Simulation summary

According to r2SCAN-D4//ωB97X-D3(BJ), the gas-phase dissociation MgMe → Mg + CH3 (remark: not checked against measurements) has a bond dissociation energy at 0 K of 1.15 eV.
At the DFT (r2SCAN) level, a freestanding 1.36 nm (110) film of WSi2 in I4/mmm (number of atomic layers N = 6) (remark: this method missed its lab check on elements' work functions) shows a work function of 4.24 eV.
At the transition-state theory on r2SCAN+rVV10 level, the reaction Si3H8(g) → Si3H7* + H* (dissociative adsorption) at the two atoms of one dimer (bare Si and bare Si) on bare silicon (001) wafer surface, 2×1 reconstructed (lateral cell area of 2.36 nm²) (remark: this method missed its lab check on barriers; a lower path may exist) shows a log10 of the rate constant of crossing the barrier in s⁻¹ (from the adsorbed state, 800 °C) of 10.8 and a log10 of the rate constant of crossing the barrier in s⁻¹ (from the adsorbed state, 1000 °C) of 10.9.
According to rev-vdW-DF2//r2SCAN+rVV10, an inhibitor layer of phenol (bound by phenol + OH* → C6H5O* + H2O) on amorphous SiO2 with 4.1×10¹⁴ OH/cm² (slab cell with a surface area of 1.45 nm²) (remark: r2SCAN+rVV10 missed its lab check on layers' densities and losses; one patch of a glass that a learned potential made; the slab has a lower form; this layer may not form) has a reaction energy per added molecule (from 0 to 0.7 per nm²) of -0.28 eV, a reaction energy per added molecule (from 0.7 to 1.4 per nm²) of -0.04 eV, a reaction energy per added molecule (from 1.4 to 2.1 per nm²) of 0.04 eV, a reaction energy per added molecule (from 2.1 to 2.8 per nm²) of -0.19 eV, a reaction energy per added molecule (from 2.8 to 3.4 per nm²) of -0.22 eV and a reaction energy per added molecule (from 3.4 to 4.1 per nm²) of 0.27 eV.